Simulation summary

crystal  space group  functional  theoretical Eg^dir [eV]
Gd6MnSi2S14  P3  HSE06  2.59